PET-MAD-S 1.6 (machine-learned potential) gives Ca$_{2}$Pt$_{2}$Sn (Immm) a lowest zone-centre optic mode frequency (negative when imaginary) of 62.98 1/cm.
GGA-PBEsol gives ordered Mg$_{0.2}$Cd$_{0.4}$Zn$_{0.4}$Se (R3m) a lowest zone-centre optic mode frequency (negative when imaginary) of 25.52 1/cm.
MACE-MPA-0 (machine-learned potential) gives Mn$_{2}$Ga$_{3}$ (P4/m) a lowest zone-centre optic mode frequency (negative when imaginary) of 97.33 1/cm.
GGA-PBEsol predicts that MgBe2Te3 (Cc) has a lowest zone-centre optic mode frequency (negative when imaginary) of 53.44 1/cm.
GGA-PBEsol predicts that AgHg$_{2}$AlSe$_{4}$ (I$\bar{4}$2m) has a lowest zone-centre optic mode frequency (negative when imaginary) of 22.13 1/cm.
GGA-PBEsol predicts that Zr2VSi2 (P4/mbm) has a lowest zone-centre optic mode frequency (negative when imaginary) of 111.8 1/cm.
EAM (force field) gives Zr$_{6}$Fe$_{7}$ (R$\bar{3}$m) a lowest zone-centre optic mode frequency (negative when imaginary) of 94.70 1/cm.
GGA-PBEsol gives YAuAgIn (F$\bar{4}$3m) a lowest zone-centre optic mode frequency (negative when imaginary) of 79.36 1/cm.
PET-OMat-S (machine-learned potential) gives TaNb$_{2}$W$_{2}$Mo (Cmmm) a lowest zone-centre optic mode frequency (negative when imaginary) of 55.58 1/cm.
PET-OMAD-S (machine-learned potential) predicts that LaZnAsN (P63mc) has a lowest zone-centre optic mode frequency (negative when imaginary) of 43.29 1/cm.
GGA-PBEsol gives PtNiAl$_{3}$ (P3m1) a lowest zone-centre optic mode frequency (negative when imaginary) of 149.2 1/cm.
PET-MAD-S 1.6 (machine-learned potential) gives MgPb$_{2}$SnSe$_{4}$ (C2/m) a lowest zone-centre optic mode frequency (negative when imaginary) of 46.43 1/cm.
GGA-PBEsol predicts that ordered Ga$_{0.2}$Al$_{0.8}$As$_{0.4}$Sb$_{0.6}$ (Cm) has a lowest zone-centre optic mode frequency (negative when imaginary) of 50.57 1/cm.
GGA-PBEsol gives FePd$_{2}$Zn (P4/mmm) a lowest zone-centre optic mode frequency (negative when imaginary) of 110.3 1/cm.
GGA-PBEsol gives MgPb$_{2}$SSe$_{2}$ (P3m1) a lowest zone-centre optic mode frequency (negative when imaginary) of 49.85 1/cm.
MACE-MPA-0+D3(BJ) (machine-learned potential) gives ordered InTe$_{0.125}$S$_{0.25}$Se$_{0.625}$ (Pm) a lowest zone-centre optic mode frequency (negative when imaginary) of 35.44 1/cm.
AM05 gives Ba$_{4}$CaZn (P4/mmm) a lowest zone-centre optic mode frequency (negative when imaginary) of 31.90 1/cm.
r²SCAN gives Sr2ZnPAs (Cmc21) a lowest zone-centre optic mode frequency (negative when imaginary) of 69.94 1/cm.
PET-OMAD-S (machine-learned potential) gives ordered In$_{0.2}$Al$_{0.8}$P$_{0.6}$Sb$_{0.4}$ (R3m) a lowest zone-centre optic mode frequency (negative when imaginary) of 34.74 1/cm.
PET-OMat-S (machine-learned potential) predicts that SrRh$_{2}$SiGe (P4/nmm) has a lowest zone-centre optic mode frequency (negative when imaginary) of 74.82 1/cm.
r²SCAN predicts that Ti$_{4}$CrPd$_{3}$ (P4/mmm) has a lowest zone-centre optic mode frequency (negative when imaginary) of 57.57 1/cm.
SevenNet-0 (machine-learned potential) gives LaCoNiAs2 (I-4m2) a lowest zone-centre optic mode frequency (negative when imaginary) of -51.95 1/cm.
SevenNet-l3i5 (machine-learned potential) gives Hf$_{3}$Mn$_{2}$Fe (P4/mmm) a lowest zone-centre optic mode frequency (negative when imaginary) of 52.60 1/cm.
PET-OMat-S (machine-learned potential) gives La$_{2}$FePdO$_{6}$ (R$\bar{3}$) (remark: not the ground state) a lowest zone-centre optic mode frequency (negative when imaginary) of 28.28 1/cm.
PET-MAD-S 1.6 (machine-learned potential) predicts that Cu8Se (I4/mmm) has a lowest zone-centre optic mode frequency (negative when imaginary) of 89.22 1/cm.
GGA-PBEsol predicts that Ga$_{3}$NPSb (Cm) has a lowest zone-centre optic mode frequency (negative when imaginary) of 56.05 1/cm.
GGA-PBEsol gives Ta2NbSiC4 (P3m1) a lowest zone-centre optic mode frequency (negative when imaginary) of 69.34 1/cm.
PET-OMat-S (machine-learned potential) gives Na2TlAs (P21/m) a lowest zone-centre optic mode frequency (negative when imaginary) of 30.86 1/cm.
PET-OMat-S (machine-learned potential) gives LaAu$_{3}$Al$_{3}$ (Pmmn) a lowest zone-centre optic mode frequency (negative when imaginary) of 39.82 1/cm.
GGA-PBEsol gives InAl$_{2}$NAs$_{2}$ (P3m1) a lowest zone-centre optic mode frequency (negative when imaginary) of 52.23 1/cm.
SevenNet-l3i5 (machine-learned potential) gives Ti$_{4}$Co$_{5}$Ag (P4/mmm) a lowest zone-centre optic mode frequency (negative when imaginary) of 50.20 1/cm.
SevenNet-0 (machine-learned potential) gives TlMnVCl$_{6}$ (P312) a lowest zone-centre optic mode frequency (negative when imaginary) of 36.56 1/cm.